First-principles data

bare Ru(0001) surface, one impact of a neutral 25 eV F atom, normal incidence, impact parameter 0.77 Å to a topmost Ru and 1.30 Å to a second Ru 2.0 Å below the top, T = 0 K, at maximum force on the projectile by r²SCAN molecular dynamics (remark: one trajectory, not a mean) => force on the bombarding species 81.9 eV/Å, separation between the projectile and its nearest Ru neighbour 1.27 angstrom, depth of the projectile relative to the highest host atom (positive below, negative above) -0.91 angstrom, projectile KE 9.46 eV
dimerized Si(100) (2×1) with a single Br chemisorbed on every dimer atom, one impact of a neutral 25 eV F atom, normal incidence, b(Br) = 0.93 Å and b(Si) = 0.70 Å, with Br 2.1 Å above the top and Si at it, Ts = 0 K, taken at maximum projectile force by r²SCAN molecular dynamics (remark: one trajectory, not a mean) => force on the bombarding species 71.0 eV/Å, separation between the projectile and its nearest Si neighbour 1.12 angstrom, depth of the projectile relative to the highest host atom (positive below, negative above) -0.61 angstrom, projectile KE 4.14 eV